Calculated properties

amorphous SiO2 film surface with an areal OH density of 4.1/nm², reaction MoOF4 → MoOF3* + F* at a full inhibitor layer of (dimethylamino)trimethylsilane (bound by SiMe3(NMe2) + H* → SiC3H9* + C2H7N; 2.8 per nm²), 1.45 nm² supercell by r2SCAN+rVV10 (remark: not checked against measurements; an unconfirmed saddle; one patch of a glass that a learned potential made; the slab has a lower form) -> transition-state energy (relative to the separated reactants) 0.43 eV, activation barrier (from the adsorbed state) 0.94 eV, shift of the transition-state energy by the inhibitor (inhibited less uninhibited surface, each at its best site) 0.68 eV